compound & space group & functional & heat of formation [eV/atom] \\
\hline
CrF$_6$LiV & P-31c & GGA-PBE & -2.69 \\
BiO$_4$V & Cc & GGA-PBE & -1.91 \\